Calculations on Sc<sub>3</sub>Ti<sub>4</sub>N<sub>7</sub> in R3, #146 with r²SCAN, for the best-conducting or the mean polarisation (remark: above a zero of ε1 at 2.16 eV that is too damped to count) yield an energy of the lowest-lying plasmon mode for the most conducting or the mean polarization of 13.22 eV.
With r²SCAN, for the best-conducting or the mean polarisation, we obtain for Ca<sub>4</sub>TlPb<sub>3</sub> in P4/mmm, #123 (remark: above a zero of ε1 at 2.85 eV that is too damped to count) an energy of the lowest-lying plasmon mode for the most conducting or the mean polarization of 11.72 eV.